magnesium molybdenum fluoride MgMoF$_{5}$ (#14) / r2SCAN+U / electron mass (along c) 0.73 m_e / electron mass (along b) 21 m_e / electron mass (normal to the bc plane) 24 m_e
Ag$_{4}$B$_{9}$Se$_{9}$ (#2) / DFT (r2SCAN) / electron density of states mass 0.49 m_e / effective density of conduction states at 300 K 8.7e+18 per cm³ / distance to the next conduction band 0.68 eV / hole mass 0.80 m_e / hole density of states mass 0.90 m_e / effective density of valence states at 300 K 2.1e+19 per cm³